Crystal  Symmetry  Functional  Result
ScY$_{2}$P  R-3m, no. 166  MACE-MPA-0 (machine-learned potential)  modulus of rigidity (Hill average) 22.37 GPa; E$_{Hill}$ 58.45 GPa; elastic constant C$_{11}$ 92.08 GPa; elastic constant C$_{12}$ 31.94 GPa; elastic constant C$_{13}$ 25.91 GPa; elastic constant C$_{33}$ 100.7 GPa
Hf$_{2}$NbRh$_{6}$Zn$_{3}$  Immm, no. 71  hybrid DFT (HSE06)  atomic volume 14.9 Å³/atom
Zr$_{3}$InN  Pm-3m, no. 221  PET-OMat-S (machine-learned potential)  modulus of rigidity (Hill average) 31.34 GPa; E$_{Hill}$ 87.28 GPa; elastic constant C$_{11}$ 170.4 GPa; elastic constant C$_{12}$ 117.6 GPa; elastic constant C$_{44}$ 35.13 GPa; Poisson's ratio from the Hill-averaged bulk and shear moduli 0.392
Zr2Pd3Ag  P4mm  DFT (PBEsol)  atomic volume 17.1 Å³/atom